DFT results

formula  space group  method  calculated bandgap [eV]
Ti₃SiC  Cmcm, no. 63  optPBE-vdW  0.00
C₅H₇Cl₂N₅  Pnma, no. 62  sX-LDA  3.64
La5Nb2O12  C2/m  PBEsol+DMFT  0.00
BiCuHf₂N₄  Cmcm, no. 63  HSE06 hybrid DFT  0.76